DFT results

H2Ca2O3 (P-3m1, #164) was studied in rev-vdW-DF2 (remark: doubtful), where its hole mass (harmonic mean over directions) equals 1.406 m_e.
molybdenum carbide (MoC) (P63/mmc, #194) (constrained to the MoN lattice) was studied in PET-OMat-S (machine-learned potential), where its bulk modulus equals 397 GPa.
palladium nickel germanide (PdNiGe2) (P4mm, #99) was studied in SevenNet-l3i5 (machine-learned potential), where its lowest optical phonon at the zone centre (negative if imaginary) equals 80.52 cm⁻¹.
Within DFT (PBEsol), calcium zinc arsenide (CaZn2As2) (P4/nmm, #129) (constrained to the CaCu2As2 lattice) (remark: doubtful) is found to have an extinction coefficient at 589 nm of 3.296.
Within DFT (r2SCAN), Ta5Nb4 (I4/mmm) (-1.5% uniaxial strain along [001]) is found to have a density of states within about 0.2 eV of the Fermi level of 1.335 states/eV per atom, an energy relative to the unstrained cell of 2.083 meV/atom and a uniaxial stress, positive in tension of -2.257 GPa.
Within DFT (LDA), CS2 (P42/mnm, #136) is found to have a volume of 23 Å³/atom.
Fe7Co9 (I4/mmm) was studied in DFT (r2SCAN), where its volume equals 11 Å³/atom.
Within DFT (PBEsol), intermetallic AgCu (R-3m, #166) (+1.5% uniaxial deformation along [0001], cell otherwise fixed) is found to have a density of states within about 0.2 eV of the Fermi level of 0.287 states/eV per atom, a mean Fermi velocity of 12.15 10⁵ m/s, an energy relative to the unstrained cell of 2.281 meV/atom and a uniaxial stress, positive in tension of 3.349 GPa.
potassium titanium telluride (KTiTe2) (R3m, #160) was studied in PET-OMat-S (machine-learned potential), where its shear modulus (Hill average) equals 18.59 GPa, its Young's modulus (Hill average) equals 46.99 GPa, its elastic constant C11 equals 56.61 GPa, its elastic constant C12 equals 19.14 GPa, its elastic constant C13 equals 21.65 GPa and its elastic constant C33 equals 60.59 GPa.
gold gallium telluride (Au3GaTe4) (I-42m, #121) was studied in DFT (r2SCAN), where its formation energy equals -0.1 eV/atom.
C32H30O8S2 (P-1, #2) (at 2 GPa) was studied in rVV10, where its longest distance from C to its first shell of neighbours equals 1.493 Å and its change in volume equals -9.475 %.
intermetallic Mn2CoNi9 (P4/mmm, #123) was studied in DFT (PBEsol), where its formation energy equals -0.1 eV/atom.